Relaxed structures from a DFT study of Ir(hfac)(CO)2 adsorbed on Ir(111) precovered with 5.6 NH per nm²

They can include metastable forms and reference structures, such as a clean host or a free molecule. Learned potentials proposed many of the starting structures, and made any amorphous part.

A slab (C7F6H10Ir151N9O4), relaxed in rev-vdW-DF2 with the first 100 atoms held:
187
Lattice="13.643 0 0 -6.8215 11.8152 0 0 0 30" pbc="T T F"
Ir 1.364 0.788 6
Ir 4.093 0.788 6
Ir 6.821 0.788 6
Ir 9.55 0.788 6
Ir 12.279 0.788 6
Ir 0 3.151 6
Ir 2.729 3.151 6
Ir 5.457 3.151 6
Ir 8.186 3.151 6
Ir 10.914 3.151 6
Ir -1.364 5.514 6
Ir 1.364 5.514 6
Ir 4.093 5.514 6
Ir 6.822 5.514 6
Ir 9.55 5.514 6
Ir -2.729 7.877 6
Ir 0 7.877 6
Ir 2.729 7.877 6
Ir 5.457 7.877 6
Ir 8.186 7.877 6
Ir -4.093 10.24 6
Ir -1.364 10.24 6
Ir 1.364 10.24 6
Ir 4.093 10.24 6
Ir 6.822 10.24 6
Ir 0 0 8.228
Ir 2.729 0 8.228
Ir 5.457 0 8.228
Ir 8.186 0 8.228
Ir 10.914 0 8.228
Ir -1.364 2.363 8.228
Ir 1.364 2.363 8.228
Ir 4.093 2.363 8.228
Ir 6.822 2.363 8.228
Ir 9.55 2.363 8.228
Ir -2.729 4.726 8.228
Ir 0 4.726 8.228
Ir 2.729 4.726 8.228
Ir 5.457 4.726 8.228
Ir 8.186 4.726 8.228
Ir -4.093 7.089 8.228
Ir -1.364 7.089 8.228
Ir 1.364 7.089 8.228
Ir 4.093 7.089 8.228
Ir 6.821 7.089 8.228
Ir -5.457 9.452 8.228
Ir -2.729 9.452 8.228
Ir 0 9.452 8.228
Ir 2.729 9.452 8.228
Ir 5.457 9.452 8.228
Ir 0 1.575 10.456
Ir 2.729 1.575 10.456
Ir 5.457 1.575 10.456
Ir 8.186 1.575 10.456
Ir 10.914 1.575 10.456
Ir -1.364 3.938 10.456
Ir 1.364 3.938 10.456
Ir 4.093 3.938 10.456
Ir 6.822 3.938 10.456
Ir 9.55 3.938 10.456
Ir -2.729 6.301 10.456
Ir 0 6.301 10.456
Ir 2.729 6.301 10.456
Ir 5.457 6.301 10.456
Ir 8.186 6.301 10.456
Ir -4.093 8.665 10.456
Ir -1.364 8.665 10.456
Ir 1.364 8.665 10.456
Ir 4.093 8.665 10.456
Ir 6.821 8.665 10.456
Ir -5.457 11.027 10.456
Ir -2.729 11.027 10.456
Ir 0 11.027 10.456
Ir 2.729 11.027 10.456
Ir 5.457 11.027 10.456
Ir 1.364 0.788 12.684
Ir 4.093 0.788 12.684
Ir 6.821 0.788 12.684
Ir 9.55 0.788 12.684
Ir 12.279 0.788 12.684
Ir 0 3.151 12.684
Ir 2.729 3.151 12.684
Ir 5.457 3.151 12.684
Ir 8.186 3.151 12.684
Ir 10.914 3.151 12.684
Ir -1.364 5.514 12.684
Ir 1.364 5.514 12.684
Ir 4.093 5.514 12.684
Ir 6.822 5.514 12.684
Ir 9.55 5.514 12.684
Ir -2.729 7.877 12.684
Ir 0 7.877 12.684
Ir 2.729 7.877 12.684
Ir 5.457 7.877 12.684
Ir 8.186 7.877 12.684
Ir -4.093 10.24 12.684
Ir -1.364 10.24 12.684
Ir 1.364 10.24 12.684
Ir 4.093 10.24 12.684
Ir 6.822 10.24 12.684
Ir -0.003 4.727 14.847
Ir 2.733 0.001 14.893
Ir 10.911 0.001 14.893
Ir -1.363 2.369 14.893
Ir 1.365 2.368 14.912
Ir 4.093 2.374 14.873
Ir 6.816 2.36 14.892
Ir 9.55 2.371 14.917
Ir 2.728 4.726 14.909
Ir 5.461 4.731 14.94
Ir 8.182 4.731 14.895
Ir 10.909 4.715 14.913
Ir -4.093 7.112 14.925
Ir -1.357 7.084 14.916
Ir 4.095 7.095 14.906
Ir 6.819 7.083 14.892
Ir -2.728 9.449 14.916
Ir 8.19 9.442 14.9
Ir -0.002 9.454 14.861
Ir 2.725 9.457 14.852
Ir 5.462 9.454 14.912
Ir -6.814 11.81 14.896
Ir -1.393 11.804 14.948
Ir 1.367 11.808 14.915
Ir 1.366 7.11 14.961
Ir 8.212 1.538 17.122
Ir 2.697 1.589 17.104
Ir 5.467 1.56 17.126
Ir 10.952 1.555 17.138
Ir -1.351 3.926 17.135
Ir 1.327 3.913 17.126
Ir 6.86 3.897 17.126
Ir -2.718 6.316 17.102
Ir 0.001 6.283 17.131
Ir 2.744 6.287 17.134
Ir -1.344 8.622 17.106
Ir 4.088 8.725 17.096
Ir 6.805 8.687 17.093
Ir -5.438 11.022 17.052
Ir 0.007 11.087 17.131
Ir 2.724 11.058 17.14
Ir 0.05 1.549 17.156
Ir 4.107 3.931 17.219
Ir 5.475 6.301 17.234
Ir 8.18 6.314 17.22
Ir 5.508 11.001 17.154
Ir 9.633 3.872 17.29
Ir 1.383 8.59 17.301
Ir -4.068 8.672 17.34
Ir -2.706 11.055 17.327
N 12.309 0.772 18.405
N 4.086 2.281 18.401
N 8.154 3.065 18.433
N -0.002 4.717 18.412
N 9.627 5.544 18.42
N 6.829 7.191 18.444
N -0.062 9.507 18.38
N 2.812 9.51 18.425
N 4.049 5.537 18.464
C -3.921 8.474 19.273
C -2.454 11.032 19.256
H 12.296 0.782 19.429
H 4.044 2.221 19.425
H 0 4.706 19.437
H 9.667 5.651 19.441
H 2.854 9.542 19.449
H -0.114 9.572 19.404
Ir -4.39 10.443 19.393
H 8.141 3.038 19.457
H 4.047 5.53 19.49
H 6.841 7.256 19.469
O -3.739 7.741 20.198
O -1.705 11.215 20.167
O 2.149 0.484 20.305
O 7.504 9.76 20.311
C 1.099 0.824 20.942
F 2.096 3.002 20.913
F 5.298 8.55 20.939
C 6.687 10.503 20.948
F -0.064 2.893 21.233
F 4.313 10.478 21.241
C -0.024 0.049 21.25
C 1.121 2.267 21.477
C 5.449 9.768 21.492
H 12.82 0.512 21.83
F 1.312 2.284 22.82
F 5.529 9.606 22.835

A slab (C7F6H10Ir151N9O4), relaxed in rev-vdW-DF2 with the first 100 atoms held:
187
Lattice="13.643 0 0 -6.8215 11.8152 0 0 0 30" pbc="T T F"
Ir 1.364 0.788 6
Ir 4.093 0.788 6
Ir 6.821 0.788 6
Ir 9.55 0.788 6
Ir 12.279 0.788 6
Ir 0 3.151 6
Ir 2.729 3.151 6
Ir 5.457 3.151 6
Ir 8.186 3.151 6
Ir 10.914 3.151 6
Ir -1.364 5.514 6
Ir 1.364 5.514 6
Ir 4.093 5.514 6
Ir 6.822 5.514 6
Ir 9.55 5.514 6
Ir -2.729 7.877 6
Ir 0 7.877 6
Ir 2.729 7.877 6
Ir 5.457 7.877 6
Ir 8.186 7.877 6
Ir -4.093 10.24 6
Ir -1.364 10.24 6
Ir 1.364 10.24 6
Ir 4.093 10.24 6
Ir 6.822 10.24 6
Ir 0 0 8.228
Ir 2.729 0 8.228
Ir 5.457 0 8.228
Ir 8.186 0 8.228
Ir 10.914 0 8.228
Ir -1.364 2.363 8.228
Ir 1.364 2.363 8.228
Ir 4.093 2.363 8.228
Ir 6.822 2.363 8.228
Ir 9.55 2.363 8.228
Ir -2.729 4.726 8.228
Ir 0 4.726 8.228
Ir 2.729 4.726 8.228
Ir 5.457 4.726 8.228
Ir 8.186 4.726 8.228
Ir -4.093 7.089 8.228
Ir -1.364 7.089 8.228
Ir 1.364 7.089 8.228
Ir 4.093 7.089 8.228
Ir 6.821 7.089 8.228
Ir -5.457 9.452 8.228
Ir -2.729 9.452 8.228
Ir 0 9.452 8.228
Ir 2.729 9.452 8.228
Ir 5.457 9.452 8.228
Ir 0 1.575 10.456
Ir 2.729 1.575 10.456
Ir 5.457 1.575 10.456
Ir 8.186 1.575 10.456
Ir 10.914 1.575 10.456
Ir -1.364 3.938 10.456
Ir 1.364 3.938 10.456
Ir 4.093 3.938 10.456
Ir 6.822 3.938 10.456
Ir 9.55 3.938 10.456
Ir -2.729 6.301 10.456
Ir 0 6.301 10.456
Ir 2.729 6.301 10.456
Ir 5.457 6.301 10.456
Ir 8.186 6.301 10.456
Ir -4.093 8.665 10.456
Ir -1.364 8.665 10.456
Ir 1.364 8.665 10.456
Ir 4.093 8.665 10.456
Ir 6.821 8.665 10.456
Ir -5.457 11.027 10.456
Ir -2.729 11.027 10.456
Ir 0 11.027 10.456
Ir 2.729 11.027 10.456
Ir 5.457 11.027 10.456
Ir 1.364 0.788 12.684
Ir 4.093 0.788 12.684
Ir 6.821 0.788 12.684
Ir 9.55 0.788 12.684
Ir 12.279 0.788 12.684
Ir 0 3.151 12.684
Ir 2.729 3.151 12.684
Ir 5.457 3.151 12.684
Ir 8.186 3.151 12.684
Ir 10.914 3.151 12.684
Ir -1.364 5.514 12.684
Ir 1.364 5.514 12.684
Ir 4.093 5.514 12.684
Ir 6.822 5.514 12.684
Ir 9.55 5.514 12.684
Ir -2.729 7.877 12.684
Ir 0 7.877 12.684
Ir 2.729 7.877 12.684
Ir 5.457 7.877 12.684
Ir 8.186 7.877 12.684
Ir -4.093 10.24 12.684
Ir -1.364 10.24 12.684
Ir 1.364 10.24 12.684
Ir 4.093 10.24 12.684
Ir 6.822 10.24 12.684
Ir 0.003 0.011 14.894
Ir 5.455 0.003 14.925
Ir 1.37 2.358 14.896
Ir 4.093 2.367 14.873
Ir 6.819 2.353 14.912
Ir 9.552 2.367 14.881
Ir 12.265 2.37 14.914
Ir 0 4.732 14.874
Ir 2.727 4.721 14.912
Ir 5.453 4.725 14.919
Ir 8.186 4.738 14.895
Ir 10.916 4.713 14.909
Ir -4.091 7.088 14.894
Ir -1.362 7.099 14.901
Ir 1.367 7.096 14.91
Ir 4.089 7.098 14.895
Ir 6.811 7.098 14.915
Ir 5.459 9.445 14.912
Ir -5.452 9.459 14.882
Ir -2.728 9.455 14.893
Ir 0.002 9.459 14.906
Ir 2.723 9.464 14.873
Ir 4.093 11.81 14.92
Ir -4.068 11.793 14.958
Ir 1.349 11.811 14.965
Ir -1.395 8.67 17.049
Ir -0.023 1.596 17.107
Ir 2.72 1.56 17.11
Ir 5.437 1.599 17.11
Ir 10.936 1.553 17.144
Ir 1.321 3.938 17.134
Ir 6.848 3.962 17.099
Ir -2.734 6.288 17.11
Ir 2.667 6.264 17.139
Ir 5.429 6.296 17.138
Ir 8.165 6.321 17.108
Ir -4.07 8.621 17.123
Ir 1.35 8.633 17.105
Ir 4.076 8.667 17.128
Ir 5.488 11.029 17.103
Ir -5.481 11.09 17.147
Ir 8.148 1.593 17.248
Ir 4.066 3.934 17.229
Ir 9.529 3.991 17.151
Ir 0.029 6.361 17.174
Ir 2.72 11.006 17.198
Ir -1.456 3.893 17.298
Ir 6.747 8.625 17.306
Ir -2.826 10.986 17.328
Ir -0.023 11.05 17.332
N 9.599 0.791 18.424
N 4.066 2.291 18.423
N 0.035 3.102 18.438
N 8.158 3.249 18.442
N -1.369 5.6 18.409
N 4.054 5.575 18.435
N 8.246 7.833 18.424
N 2.697 9.373 18.412
N 6.814 10.321 18.437
C -2.917 11.189 19.267
C 0.035 11.301 19.263
H 9.533 0.769 19.448
H 4.035 2.221 19.447
H -1.396 5.626 19.434
H 8.289 7.825 19.447
H 2.634 9.345 19.436
Ir -1.383 9.862 19.394
H 0.07 3.067 19.461
H 8.145 3.249 19.467
H 4.05 5.591 19.459
H 6.815 10.355 19.462
O 7.371 0.047 20.184
O -3.458 11.729 20.181
O 0.16 8.736 20.28
O -2.772 8.632 20.363
F 2.378 7.484 20.861
F 9.754 5.697 20.979
C -0.012 7.676 20.961
C -2.475 7.61 21.065
F 1.245 5.673 21.318
C -1.216 7.072 21.343
C 1.279 7.021 21.486
F 8.824 7.586 21.57
C -3.684 6.86 21.655
H -1.166 6.188 21.978
F 1.432 7.256 22.814
F -3.494 6.54 22.956

A slab (C7F6H10Ir151N9O4), relaxed in rev-vdW-DF2 with the first 100 atoms held:
187
Lattice="13.643 0 0 -6.8215 11.8152 0 0 0 30" pbc="T T F"
Ir 1.364 0.788 6
Ir 4.093 0.788 6
Ir 6.821 0.788 6
Ir 9.55 0.788 6
Ir 12.279 0.788 6
Ir 0 3.151 6
Ir 2.729 3.151 6
Ir 5.457 3.151 6
Ir 8.186 3.151 6
Ir 10.914 3.151 6
Ir -1.364 5.514 6
Ir 1.364 5.514 6
Ir 4.093 5.514 6
Ir 6.822 5.514 6
Ir 9.55 5.514 6
Ir -2.729 7.877 6
Ir 0 7.877 6
Ir 2.729 7.877 6
Ir 5.457 7.877 6
Ir 8.186 7.877 6
Ir -4.093 10.24 6
Ir -1.364 10.24 6
Ir 1.364 10.24 6
Ir 4.093 10.24 6
Ir 6.822 10.24 6
Ir 0 0 8.228
Ir 2.729 0 8.228
Ir 5.457 0 8.228
Ir 8.186 0 8.228
Ir 10.914 0 8.228
Ir -1.364 2.363 8.228
Ir 1.364 2.363 8.228
Ir 4.093 2.363 8.228
Ir 6.822 2.363 8.228
Ir 9.55 2.363 8.228
Ir -2.729 4.726 8.228
Ir 0 4.726 8.228
Ir 2.729 4.726 8.228
Ir 5.457 4.726 8.228
Ir 8.186 4.726 8.228
Ir -4.093 7.089 8.228
Ir -1.364 7.089 8.228
Ir 1.364 7.089 8.228
Ir 4.093 7.089 8.228
Ir 6.821 7.089 8.228
Ir -5.457 9.452 8.228
Ir -2.729 9.452 8.228
Ir 0 9.452 8.228
Ir 2.729 9.452 8.228
Ir 5.457 9.452 8.228
Ir 0 1.575 10.456
Ir 2.729 1.575 10.456
Ir 5.457 1.575 10.456
Ir 8.186 1.575 10.456
Ir 10.914 1.575 10.456
Ir -1.364 3.938 10.456
Ir 1.364 3.938 10.456
Ir 4.093 3.938 10.456
Ir 6.822 3.938 10.456
Ir 9.55 3.938 10.456
Ir -2.729 6.301 10.456
Ir 0 6.301 10.456
Ir 2.729 6.301 10.456
Ir 5.457 6.301 10.456
Ir 8.186 6.301 10.456
Ir -4.093 8.665 10.456
Ir -1.364 8.665 10.456
Ir 1.364 8.665 10.456
Ir 4.093 8.665 10.456
Ir 6.821 8.665 10.456
Ir -5.457 11.027 10.456
Ir -2.729 11.027 10.456
Ir 0 11.027 10.456
Ir 2.729 11.027 10.456
Ir 5.457 11.027 10.456
Ir 1.364 0.788 12.684
Ir 4.093 0.788 12.684
Ir 6.821 0.788 12.684
Ir 9.55 0.788 12.684
Ir 12.279 0.788 12.684
Ir 0 3.151 12.684
Ir 2.729 3.151 12.684
Ir 5.457 3.151 12.684
Ir 8.186 3.151 12.684
Ir 10.914 3.151 12.684
Ir -1.364 5.514 12.684
Ir 1.364 5.514 12.684
Ir 4.093 5.514 12.684
Ir 6.822 5.514 12.684
Ir 9.55 5.514 12.684
Ir -2.729 7.877 12.684
Ir 0 7.877 12.684
Ir 2.729 7.877 12.684
Ir 5.457 7.877 12.684
Ir 8.186 7.877 12.684
Ir -4.093 10.24 12.684
Ir -1.364 10.24 12.684
Ir 1.364 10.24 12.684
Ir 4.093 10.24 12.684
Ir 6.822 10.24 12.684
Ir 0.005 0.014 14.897
Ir 5.456 0 14.9
Ir 1.362 2.356 14.877
Ir 4.096 2.37 14.905
Ir 6.826 2.356 14.901
Ir 9.552 2.369 14.878
Ir 12.266 2.372 14.91
Ir 0.006 4.728 14.908
Ir 2.716 4.723 14.899
Ir 5.451 4.724 14.917
Ir 8.183 4.741 14.899
Ir 10.917 4.716 14.91
Ir -4.089 7.09 14.893
Ir -1.359 7.1 14.905
Ir 1.368 7.088 14.912
Ir 4.089 7.099 14.897
Ir 6.813 7.099 14.91
Ir 5.46 9.446 14.91
Ir -5.449 9.464 14.882
Ir -2.73 9.457 14.895
Ir 0.003 9.457 14.908
Ir 2.724 9.462 14.873
Ir 4.094 11.809 14.918
Ir -4.06 11.794 14.957
Ir 1.351 11.809 14.962
Ir -0.051 1.579 17.108
Ir 2.74 1.551 17.109
Ir 5.464 1.576 17.066
Ir 10.927 1.557 17.137
Ir 6.824 3.954 17.112
Ir -2.736 6.301 17.107
Ir 5.445 6.3 17.116
Ir 8.174 6.325 17.104
Ir -4.065 8.636 17.124
Ir 1.353 8.629 17.107
Ir -1.391 8.68 17.056
Ir 4.083 8.668 17.128
Ir 5.495 11.031 17.102
Ir -5.467 11.111 17.147
Ir 8.153 1.594 17.245
Ir 9.523 3.997 17.151
Ir 0.036 6.349 17.17
Ir 2.679 6.287 17.152
Ir 2.722 11.003 17.198
Ir -1.469 3.905 17.266
Ir 4.157 3.915 17.252
Ir 1.35 3.952 17.291
Ir 6.757 8.63 17.296
Ir -2.813 11.035 17.325
Ir -0.015 11.051 17.335
N 9.601 0.789 18.422
N 2.771 3.046 18.438
N -0.061 3.068 18.446
N 8.153 3.248 18.439
N -1.376 5.603 18.401
N 4.088 5.593 18.418
N 8.249 7.839 18.422
N 2.698 9.372 18.413
N 6.827 10.325 18.431
C -2.895 11.274 19.261
C 0.056 11.299 19.265
H 9.531 0.771 19.446
H -1.404 5.613 19.427
H 4.095 5.598 19.443
H 8.278 7.837 19.446
H 2.635 9.348 19.437
Ir -1.398 9.896 19.394
H -0.053 3.028 19.47
H 2.786 2.997 19.462
H 8.139 3.248 19.464
H 6.824 10.353 19.456
O 3.394 0.015 20.168
O 7.412 0.024 20.187
O 0.131 8.737 20.269
O -2.803 8.694 20.372
F 9.619 5.833 20.887
F 1.222 5.669 21.044
F 2.339 7.545 20.957
C -0.058 7.684 20.955
C -2.521 7.667 21.073
C 1.221 6.973 21.437
C -1.271 7.11 21.353
C -3.748 6.93 21.644
F 8.795 7.711 21.642
H -1.233 6.229 21.993
F 1.3 6.977 22.791
F -3.542 6.503 22.91

A slab (C7F6H10Ir151N9O4), relaxed in rev-vdW-DF2 with the first 100 atoms held:
187
Lattice="13.643 0 0 -6.8215 11.8152 0 0 0 30" pbc="T T F"
Ir 1.364 0.788 6
Ir 4.093 0.788 6
Ir 6.821 0.788 6
Ir 9.55 0.788 6
Ir 12.279 0.788 6
Ir 0 3.151 6
Ir 2.729 3.151 6
Ir 5.457 3.151 6
Ir 8.186 3.151 6
Ir 10.914 3.151 6
Ir -1.364 5.514 6
Ir 1.364 5.514 6
Ir 4.093 5.514 6
Ir 6.822 5.514 6
Ir 9.55 5.514 6
Ir -2.729 7.877 6
Ir 0 7.877 6
Ir 2.729 7.877 6
Ir 5.457 7.877 6
Ir 8.186 7.877 6
Ir -4.093 10.24 6
Ir -1.364 10.24 6
Ir 1.364 10.24 6
Ir 4.093 10.24 6
Ir 6.822 10.24 6
Ir 0 0 8.228
Ir 2.729 0 8.228
Ir 5.457 0 8.228
Ir 8.186 0 8.228
Ir 10.914 0 8.228
Ir -1.364 2.363 8.228
Ir 1.364 2.363 8.228
Ir 4.093 2.363 8.228
Ir 6.822 2.363 8.228
Ir 9.55 2.363 8.228
Ir -2.729 4.726 8.228
Ir 0 4.726 8.228
Ir 2.729 4.726 8.228
Ir 5.457 4.726 8.228
Ir 8.186 4.726 8.228
Ir -4.093 7.089 8.228
Ir -1.364 7.089 8.228
Ir 1.364 7.089 8.228
Ir 4.093 7.089 8.228
Ir 6.821 7.089 8.228
Ir -5.457 9.452 8.228
Ir -2.729 9.452 8.228
Ir 0 9.452 8.228
Ir 2.729 9.452 8.228
Ir 5.457 9.452 8.228
Ir 0 1.575 10.456
Ir 2.729 1.575 10.456
Ir 5.457 1.575 10.456
Ir 8.186 1.575 10.456
Ir 10.914 1.575 10.456
Ir -1.364 3.938 10.456
Ir 1.364 3.938 10.456
Ir 4.093 3.938 10.456
Ir 6.822 3.938 10.456
Ir 9.55 3.938 10.456
Ir -2.729 6.301 10.456
Ir 0 6.301 10.456
Ir 2.729 6.301 10.456
Ir 5.457 6.301 10.456
Ir 8.186 6.301 10.456
Ir -4.093 8.665 10.456
Ir -1.364 8.665 10.456
Ir 1.364 8.665 10.456
Ir 4.093 8.665 10.456
Ir 6.821 8.665 10.456
Ir -5.457 11.027 10.456
Ir -2.729 11.027 10.456
Ir 0 11.027 10.456
Ir 2.729 11.027 10.456
Ir 5.457 11.027 10.456
Ir 1.364 0.788 12.684
Ir 4.093 0.788 12.684
Ir 6.821 0.788 12.684
Ir 9.55 0.788 12.684
Ir 12.279 0.788 12.684
Ir 0 3.151 12.684
Ir 2.729 3.151 12.684
Ir 5.457 3.151 12.684
Ir 8.186 3.151 12.684
Ir 10.914 3.151 12.684
Ir -1.364 5.514 12.684
Ir 1.364 5.514 12.684
Ir 4.093 5.514 12.684
Ir 6.822 5.514 12.684
Ir 9.55 5.514 12.684
Ir -2.729 7.877 12.684
Ir 0 7.877 12.684
Ir 2.729 7.877 12.684
Ir 5.457 7.877 12.684
Ir 8.186 7.877 12.684
Ir -4.093 10.24 12.684
Ir -1.364 10.24 12.684
Ir 1.364 10.24 12.684
Ir 4.093 10.24 12.684
Ir 6.822 10.24 12.684
Ir 2.734 0 14.894
Ir 10.911 0.001 14.888
Ir -1.364 2.393 14.923
Ir 1.364 2.365 14.912
Ir 4.093 2.374 14.876
Ir 6.817 2.357 14.889
Ir 9.557 2.368 14.919
Ir -0.002 4.731 14.851
Ir 2.731 4.723 14.907
Ir 5.457 4.729 14.936
Ir 8.188 4.73 14.907
Ir 10.908 4.725 14.882
Ir -1.353 7.085 14.919
Ir 4.096 7.095 14.905
Ir 6.817 7.086 14.865
Ir -5.454 9.447 14.892
Ir -2.724 9.451 14.911
Ir 0 9.456 14.861
Ir 2.726 9.46 14.854
Ir 5.461 9.456 14.91
Ir -6.812 11.812 14.898
Ir -1.391 11.804 14.947
Ir 1.367 11.811 14.918
Ir -4.089 7.12 14.953
Ir 1.374 7.116 14.955
Ir 8.202 1.537 17.145
Ir 10.952 1.523 17.142
Ir 2.696 1.576 17.108
Ir 5.463 1.557 17.131
Ir 1.322 3.908 17.096
Ir 6.867 3.899 17.117
Ir -2.729 6.309 17.097
Ir 0.035 6.296 17.137
Ir 2.751 6.291 17.125
Ir 8.158 6.328 17.097
Ir -1.335 8.631 17.109
Ir 4.094 8.721 17.098
Ir 6.801 8.689 17.11
Ir -5.432 11.012 17.053
Ir 0.005 11.084 17.131
Ir 2.72 11.058 17.142
Ir 0.042 1.552 17.163
Ir 4.104 3.927 17.223
Ir 9.557 3.924 17.223
Ir 5.47 6.3 17.238
Ir 5.514 10.992 17.151
Ir -1.364 3.915 17.295
Ir -4.065 8.618 17.326
Ir 1.388 8.593 17.303
Ir -2.714 11.04 17.331
N 12.311 0.749 18.411
N 4.082 2.275 18.403
N 8.153 3.089 18.442
N -2.768 4.819 18.448
N 0.102 4.751 18.437
N 6.881 7.153 18.42
N -0.056 9.51 18.386
N 2.818 9.511 18.425
N 4.047 5.537 18.465
C -3.893 8.396 19.251
C -2.457 10.998 19.259
H 12.301 0.758 19.435
H 4.045 2.212 19.427
H 6.921 7.221 19.443
H 2.855 9.541 19.449
H -0.107 9.578 19.41
Ir -4.384 10.373 19.386
H 8.148 3.087 19.466
H 0.128 4.743 19.462
H -2.787 4.873 19.473
H 4.051 5.538 19.491
O -3.683 7.65 20.155
O -1.713 11.182 20.173
O 2.138 0.411 20.301
O 7.523 9.669 20.313
C 1.079 0.744 20.926
F 2.022 2.944 20.856
F 5.291 8.464 20.879
C 6.69 10.409 20.933
F 4.316 10.385 21.242
C 6.784 11.773 21.23
F -0.121 2.79 21.251
C 1.084 2.188 21.455
C 5.452 9.665 21.464
H 12.795 0.414 21.798
F 1.321 2.215 22.79
F 5.541 9.466 22.802

A slab (C7F6H10Ir151N9O4), relaxed in rev-vdW-DF2 with the first 100 atoms held:
187
Lattice="13.643 0 0 -6.8215 11.8152 0 0 0 30" pbc="T T F"
Ir 1.364 0.788 6
Ir 4.093 0.788 6
Ir 6.821 0.788 6
Ir 9.55 0.788 6
Ir 12.279 0.788 6
Ir 0 3.151 6
Ir 2.729 3.151 6
Ir 5.457 3.151 6
Ir 8.186 3.151 6
Ir 10.914 3.151 6
Ir -1.364 5.514 6
Ir 1.364 5.514 6
Ir 4.093 5.514 6
Ir 6.822 5.514 6
Ir 9.55 5.514 6
Ir -2.729 7.877 6
Ir 0 7.877 6
Ir 2.729 7.877 6
Ir 5.457 7.877 6
Ir 8.186 7.877 6
Ir -4.093 10.24 6
Ir -1.364 10.24 6
Ir 1.364 10.24 6
Ir 4.093 10.24 6
Ir 6.822 10.24 6
Ir 0 0 8.228
Ir 2.729 0 8.228
Ir 5.457 0 8.228
Ir 8.186 0 8.228
Ir 10.914 0 8.228
Ir -1.364 2.363 8.228
Ir 1.364 2.363 8.228
Ir 4.093 2.363 8.228
Ir 6.822 2.363 8.228
Ir 9.55 2.363 8.228
Ir -2.729 4.726 8.228
Ir 0 4.726 8.228
Ir 2.729 4.726 8.228
Ir 5.457 4.726 8.228
Ir 8.186 4.726 8.228
Ir -4.093 7.089 8.228
Ir -1.364 7.089 8.228
Ir 1.364 7.089 8.228
Ir 4.093 7.089 8.228
Ir 6.821 7.089 8.228
Ir -5.457 9.452 8.228
Ir -2.729 9.452 8.228
Ir 0 9.452 8.228
Ir 2.729 9.452 8.228
Ir 5.457 9.452 8.228
Ir 0 1.575 10.456
Ir 2.729 1.575 10.456
Ir 5.457 1.575 10.456
Ir 8.186 1.575 10.456
Ir 10.914 1.575 10.456
Ir -1.364 3.938 10.456
Ir 1.364 3.938 10.456
Ir 4.093 3.938 10.456
Ir 6.822 3.938 10.456
Ir 9.55 3.938 10.456
Ir -2.729 6.301 10.456
Ir 0 6.301 10.456
Ir 2.729 6.301 10.456
Ir 5.457 6.301 10.456
Ir 8.186 6.301 10.456
Ir -4.093 8.665 10.456
Ir -1.364 8.665 10.456
Ir 1.364 8.665 10.456
Ir 4.093 8.665 10.456
Ir 6.821 8.665 10.456
Ir -5.457 11.027 10.456
Ir -2.729 11.027 10.456
Ir 0 11.027 10.456
Ir 2.729 11.027 10.456
Ir 5.457 11.027 10.456
Ir 1.364 0.788 12.684
Ir 4.093 0.788 12.684
Ir 6.821 0.788 12.684
Ir 9.55 0.788 12.684
Ir 12.279 0.788 12.684
Ir 0 3.151 12.684
Ir 2.729 3.151 12.684
Ir 5.457 3.151 12.684
Ir 8.186 3.151 12.684
Ir 10.914 3.151 12.684
Ir -1.364 5.514 12.684
Ir 1.364 5.514 12.684
Ir 4.093 5.514 12.684
Ir 6.822 5.514 12.684
Ir 9.55 5.514 12.684
Ir -2.729 7.877 12.684
Ir 0 7.877 12.684
Ir 2.729 7.877 12.684
Ir 5.457 7.877 12.684
Ir 8.186 7.877 12.684
Ir -4.093 10.24 12.684
Ir -1.364 10.24 12.684
Ir 1.364 10.24 12.684
Ir 4.093 10.24 12.684
Ir 6.822 10.24 12.684
Ir 13.638 0 14.848
Ir 8.186 0.008 14.895
Ir 1.365 2.359 14.924
Ir 4.092 2.372 14.889
Ir 6.815 2.362 14.918
Ir 9.549 2.365 14.869
Ir 12.281 2.354 14.931
Ir -0.003 4.728 14.857
Ir 2.725 4.739 14.92
Ir 5.455 4.726 14.852
Ir 8.184 4.719 14.923
Ir 10.915 4.719 14.913
Ir -4.092 7.096 14.893
Ir -1.369 7.084 14.923
Ir 1.354 7.094 14.917
Ir 4.102 7.088 14.896
Ir 6.829 7.075 14.9
Ir -0.002 9.439 14.926
Ir -5.456 9.454 14.91
Ir -2.725 9.457 14.879
Ir 2.733 9.455 14.885
Ir 5.458 9.454 14.918
Ir -4.091 11.814 14.918
Ir -1.358 11.807 14.914
Ir 4.09 11.812 14.929
Ir -0.001 1.562 17.128
Ir 8.149 1.604 17.133
Ir 10.893 1.575 17.12
Ir -1.318 3.91 17.127
Ir 1.425 3.905 17.148
Ir 6.77 3.91 17.122
Ir 2.73 6.312 17.118
Ir 5.5 6.311 17.149
Ir -1.374 8.622 17.142
Ir 6.824 8.612 17.069
Ir -5.505 11.004 17.13
Ir 0.044 11.034 17.124
Ir 5.502 1.538 17.157
Ir 2.742 1.606 17.152
Ir 9.552 3.934 17.221
Ir 4.057 3.974 17.154
Ir -2.729 6.292 17.156
Ir -0.037 6.313 17.155
Ir 8.189 6.34 17.17
Ir -4.138 8.699 17.153
Ir 4.159 8.654 17.173
Ir -2.738 11.032 17.202
Ir 2.756 11.027 17.162
Ir 5.398 10.999 17.16
Ir 1.32 8.635 17.301
N 4.1 0.843 18.43
N 9.534 2.291 18.43
N 0.05 4.709 18.376
N 5.447 4.731 18.395
N 9.542 5.557 18.428
N 2.808 7.828 18.431
N -2.727 9.399 18.405
N 1.37 10.317 18.443
N 6.785 11.802 18.385
H 0.072 4.646 19.398
H 5.452 4.736 19.419
H -2.761 9.408 19.433
H 6.779 11.81 19.409
H 4.095 0.835 19.454
H 9.53 2.273 19.455
H 9.557 5.546 19.456
H 2.822 7.813 19.456
H 1.346 10.322 19.468
F -4.467 11.382 20.64
F 7.453 4.634 20.817
O 0.262 8.692 21.113
C -0.745 8.126 21.177
C -1.422 5.65 21.342
F 6.002 6.204 21.282
Ir -2.352 7.232 21.287
O -3.392 8.992 21.294
O -0.836 4.652 21.39
O 9.51 6.233 21.379
C 8.328 6.765 21.422
C 8.004 8.117 21.412
H 6.955 8.399 21.449
C -4.681 9.123 21.37
F 7.206 10.753 21.353
C -5.102 10.578 21.526
C 7.231 5.722 21.594
F -4.794 11.031 22.767
F 7.18 5.29 22.88
